{"formula": "tetragonal In4Bi3Sb", "sg": "I4mm", "xc": "DFT (LDA)", "remark": "doubtful: it includes the strain energy of another functional's geometry", "ΔH_mix relative to InBi (P4/nmm) and InSb (P4/nmm) [meV atom⁻¹]": 1.770}